Computed values

Q: What does r2SCAN with a full core hole give for an O atom (neighbours In at 2.06 Å (which has 5 O), In at 2.11 Å (5 O), In at 2.15 Å (5 O)) in amorphous oxide of In and Ga in the atomic ratio 2:1 (quenched structure 6, no defects, broadening of 1 eV, energy axis shifted so the ZnO peak matches experiment) (remark: such values missed their lab check; a learned potential made the glass)?
A: The O K-edge onset energy (σ = 0.25 Mb) is 531.15 eV, the spectral centroid E_c of the oxygen K-edge absorption in the range 528 to 548 eV is 538.16 eV, the E_peak (O K-edge XAS, peak 1 of 2) is 532.8 eV and the O K-edge absorption peak energy (2nd of 2 peaks) is 537.9 eV.

Task: estimate the LAK with a full core hole on r2SCAN geometries result for an O atom (neighbours Ga at 1.81 Å (which has 4 O), Ga at 1.85 Å (4 O), Ga at 1.97 Å (5 O)) in amorphous oxide of In and Ga in the atomic ratio 1:5 (quenched structure 1, no defects, broadening of 1 eV, energy axis shifted so the ZnO peak matches experiment) (remark: such values missed their lab check; a learned potential made the glass).
Answer: O K-edge onset energy (σ = 0.25 Mb) 532.98 eV, spectral centroid E_c of the oxygen K-edge absorption in the range 528 to 548 eV 538.71 eV, E_peak (O K-edge XAS, peak 1 of 2) 535.0 eV and O K-edge absorption peak energy (2nd of 2 peaks) 545.0 eV

Task: estimate the r2SCAN with a full core hole result for an O atom (of a hydroxyl; neighbours In at 2.13 Å (which has 5 O), In at 2.19 Å (6 O); H at 0.987 Å; 0.99 Å from the defect) at interstitial H (charge +1; as a hydroxyl; nearest metals In at 2.6 Å, In at 2.6 Å, In at 2.9 Å, Ga at 3.1 Å and In at 3.1 Å) in a-InGaZnO4 at a low density of 5.24 g/cm³ (1 eV smearing, energy calibration from the experimental ZnO peak position) (remark: such values missed their lab check; a learned potential made the glass).
Answer: O K-edge onset energy (σ = 0.25 Mb) 532.77 eV, spectral centroid E_c of the oxygen K-edge absorption in the range 528 to 548 eV 539.19 eV, E_peak (O K-edge XAS, peak 1 of 2) 535.8 eV and O K-edge absorption peak energy (2nd of 2 peaks) 538.7 eV

Q: What does LAK with a full core hole on r2SCAN geometries give for the mean spectrum of 8 random O atoms in amorphous In-Ga-Zn-O (In:Ga:Zn = 3:2:1) (quenched structure 6, no defects, broadening of 1 eV, energy axis shifted so the ZnO peak matches experiment) (remark: such values missed their lab check; a learned potential made the glass)?
A: The O K-edge onset energy (σ = 0.25 Mb) is 531.62 eV, the spectral centroid E_c of the oxygen K-edge absorption in the range 528 to 548 eV is 538.46 eV, the E_peak (O K-edge XAS, peak 1 of 2) is 533.5 eV and the O K-edge absorption peak energy (2nd of 2 peaks) is 540.0 eV.

Q: What does r2SCAN with half a core hole give for an O atom (neighbours Ga at 1.83 Å (which has 4 O), Ga at 1.87 Å (5 O), In at 2.16 Å (6 O)) in amorphous oxide of In and Ga in the atomic ratio 1:2 (quenched structure 5, no defects, broadening of 1 eV, energy axis shifted so the ZnO peak matches experiment) (remark: such values missed their lab check; a learned potential made the glass)?
A: The O K-edge onset energy (σ = 0.25 Mb) is 532.84 eV, the spectral centroid E_c of the oxygen K-edge absorption in the range 528 to 548 eV is 539.01 eV, the E_peak (O K-edge XAS, peak 1 of 3) is 535.4 eV, the O K-edge absorption peak energy (2nd of 3 peaks) is 537.4 eV and the O K-edge XANES peak position (peak 3 of 3) is 539.5 eV.

Task: estimate the LAK with a full core hole on r2SCAN geometries result for an O atom (neighbours Zn at 1.86 Å (which has 4 O), Zn at 2.01 Å (5 O), In at 2.12 Å (5 O), In at 2.27 Å (5 O); 2.72 Å from the defect) at an O vacancy (charge 0; the missing O was bonded to 2 In and 2 Zn; nearest metals In at 1.6 Å, Zn at 1.9 Å, In at 2.2 Å, Zn at 2.7 Å and In at 3.8 Å) in amorphous oxide of In and Zn in the atomic ratio 5:1 (1 eV smearing, energy calibration from the experimental ZnO peak position) (remark: such values missed their lab check; a learned potential made the glass; it may ionize in a larger cell).
Answer: O K-edge onset energy (σ = 0.25 Mb) 531.75 eV, spectral centroid E_c of the oxygen K-edge absorption in the range 528 to 548 eV 538.63 eV, E_peak (O K-edge XAS, peak 1 of 2) 534.3 eV and O K-edge absorption peak energy (2nd of 2 peaks) 538.8 eV

Task: estimate the r2SCAN with half a core hole result for an O atom (neighbours Zn at 1.97 Å (which has 4 O), Zn at 1.98 Å (5 O), Zn at 2.07 Å (4 O), In at 2.16 Å (5 O); 2.86 Å from the defect) at an O vacancy (charge +2; the missing O was bonded to 2 In and 2 Zn; nearest metals In at 1.8 Å, Zn at 2.2 Å, Zn at 2.5 Å, In at 2.9 Å and Zn at 3.2 Å) in amorphous oxide of In and Zn in the atomic ratio 1:5 (1 eV smearing, energy calibration from the experimental ZnO peak position) (remark: such values missed their lab check; a learned potential made the glass).
Answer: O K-edge onset energy (σ = 0.25 Mb) 529.83 eV, spectral centroid E_c of the oxygen K-edge absorption in the range 528 to 548 eV 538.77 eV, E_peak (O K-edge XAS, peak 1 of 5) 530.4 eV, O K-edge absorption peak energy (2nd of 5 peaks) 535.6 eV, O K-edge XANES peak position (peak 3 of 5) 538.1 eV and O K-edge XAS peak position (4th of 5 peaks) 542.0 eV

Task: estimate the LAK with a full core hole on r2SCAN geometries result for an O atom (neighbours Zn at 1.84 Å (which has 3 O), Zn at 1.89 Å (4 O), In at 2.02 Å (5 O); 3.56 Å from the defect) at an O vacancy (charge 0; the missing O was bonded to 1 In and 3 Zn; nearest metals Zn at 1.7 Å, In at 2.4 Å, Zn at 2.4 Å, Zn at 2.7 Å and Zn at 3.0 Å) in amorphous oxide of In and Zn in the atomic ratio 1:2 (1 eV smearing, energy calibration from the experimental ZnO peak position) (remark: such values missed their lab check; a learned potential made the glass).
Answer: O K-edge onset energy (σ = 0.25 Mb) 531.40 eV, spectral centroid E_c of the oxygen K-edge absorption in the range 528 to 548 eV 538.53 eV, E_peak (O K-edge XAS, peak 1 of 3) 532.8 eV, O K-edge absorption peak energy (2nd of 3 peaks) 537.3 eV and O K-edge XANES peak position (peak 3 of 3) 540.0 eV